{"compound": "rhombohedral HfO3Sr", "space_group": "#167", "system": "substitutional vanadium on the hafnium site, 1 of 6 replaced", "method": "B3PW91", "remark": "doubtful", "calculated maximum bandgap in the neighbourhood of the Fermi energy [eV]": 2.686, "expt.": "undoped HfO3Sr (cubic perovskite, Pm-3m): band gap = 6.1 eV"}
{"compound": "monoclinic Ba3CuPd3 (001) surface", "space_group": "#12", "system": "film thickness 14.9 Å", "method": "DFT (LDA)", "work function [eV]": 1.9}
{"compound": "rhombohedral Hf3S8Ti", "space_group": "#166", "system": "sheet, 3-layer-thick film", "method": "DFT (LDA)", "calculated minimum direct energy gap [eV]": 0.538}
{"compound": "tetragonal Ca3LaSn12", "space_group": "#123", "method": "DFT-r2SCAN", "near-Fermi-level density of states (DOS, window half-width ≈ 0.4 eV) [states/eV per atom]": 0.426}